First-principles data

Crystal  Space group  Theory  Result
CsKH2Br4  #97  DFT-PBEsol  elastic modulus C33 15.56 GPa; elastic modulus C44 4.30 GPa; Poisson's ratio (Hill) 0.360
La2RuSe  #166  DFT-PBEsol  elastic modulus C33 105.1 GPa; elastic modulus C44 35.19 GPa; Poisson's ratio (Hill) 0.335; polycrystalline P-wave velocity 3.870 km/s; vt (polycrystal) 1.927 km/s; ΘD (elastic) 215.8 K
ScInS2  #194  DFT-PBEsol  elastic modulus C33 118.9 GPa; elastic modulus C44 30.38 GPa; Poisson's ratio (Hill) 0.245; polycrystalline P-wave velocity 4.771 km/s; vt (polycrystal) 2.772 km/s; ΘD (elastic) 329.9 K
NiCo2Sn2  #156  hybrid DFT (HSE06)  elastic modulus C33 311.5 GPa; elastic modulus C44 62.81 GPa; Poisson's ratio (Hill) 0.295; polycrystalline P-wave velocity 5.247 km/s; vt (polycrystal) 2.828 km/s; ΘD (elastic) 381.4 K
CsLaMo2O8  #164  BEEF-vdW  elastic modulus C33 13.93 GPa; elastic modulus C44 11.05 GPa; Poisson's ratio (Hill) 0.235; polycrystalline P-wave velocity 2.950 km/s; vt (polycrystal) 1.737 km/s; ΘD (elastic) 198.2 K
Ni2CuGa4  #139  DFT-PBEsol  elastic modulus C33 172.7 GPa; elastic modulus C44 71.69 GPa; Poisson's ratio (Hill) 0.348; polycrystalline P-wave velocity 4.913 km/s; vt (polycrystal) 2.375 km/s; ΘD (elastic) 333.9 K
YNiLiSi2  I-4m2  hybrid DFT (HSE06)  elastic modulus C33 160.3 GPa; elastic modulus C44 82.84 GPa; Poisson's ratio (Hill) 0.222; polycrystalline P-wave velocity 6.604 km/s; vt (polycrystal) 3.948 km/s; ΘD (elastic) 522.3 K
Pt4Cu3  #146  hybrid DFT (HSE06)  elastic modulus C33 310.4 GPa; elastic modulus C44 54.44 GPa; Poisson's ratio (Hill) 0.364; polycrystalline P-wave velocity 4.172 km/s; vt (polycrystal) 1.929 km/s; ΘD (elastic) 268.9 K
W3Si4  #139  hybrid DFT (HSE06)  elastic modulus C33 525.7 GPa; elastic modulus C44 234.9 GPa; Poisson's ratio (Hill) 0.191; polycrystalline P-wave velocity 6.718 km/s; vt (polycrystal) 4.154 km/s; ΘD (elastic) 570.3 K
HfTiSi  #139  hybrid DFT (HSE06)  elastic modulus C33 314.2 GPa; elastic modulus C44 105.8 GPa; Poisson's ratio (Hill) 0.338
SrInGeH  #156  DFT-PBEsol  elastic modulus C33 52.69 GPa; elastic modulus C44 33.93 GPa; Poisson's ratio (Hill) 0.205; polycrystalline P-wave velocity 4.059 km/s; vt (polycrystal) 2.473 km/s; ΘD (elastic) 294.3 K
Sc3AgGa2  #123  DFT-PBEsol  elastic modulus C33 92.93 GPa; elastic modulus C44 67.83 GPa; Poisson's ratio (Hill) 0.358; polycrystalline P-wave velocity 4.669 km/s; vt (polycrystal) 2.197 km/s; ΘD (elastic) 278.1 K
PtNiCuAl3  P4mm  DFT-PBEsol  elastic modulus C33 198.9 GPa; elastic modulus C44 104.0 GPa; Drude plasma energy ħω_p averaged over directions 6.255 eV; in-plane Drude plasma frequency 6.758 eV; mean ρ0 × λ over crystal directions 10.62 10⁻¹⁶ Ω m²; product of resistivity and electron mean free path in the ab plane 9.364 10⁻¹⁶ Ω m²
Ag2LiRhH6  #164  optB88-vdW  elastic modulus C33 57.71 GPa; elastic modulus C44 2.72 GPa; highest phonon frequency at q = 0 for the cell used in the calculation 1747 cm-1; Poisson's ratio (Hill) 0.408; polycrystalline P-wave velocity 3.207 km/s; vt (polycrystal) 1.265 km/s
ordered Rb0.8K0.2H  #166  DFT-PBEsol  elastic modulus C33 23.61 GPa; elastic modulus C44 10.67 GPa; Poisson's ratio (Hill) 0.205; polycrystalline P-wave velocity 3.150 km/s; vt (polycrystal) 1.918 km/s; ΘD (elastic) 215.2 K
In5AlAs3P3  #156  DFT-PBEsol  elastic modulus C33 120.6 GPa; elastic modulus C44 26.91 GPa; Poisson's ratio (Hill) 0.291; estimated Vickers hardness (empirical correlation) 4.656 GPa; polycrystalline P-wave velocity 4.611 km/s; vt (polycrystal) 2.503 km/s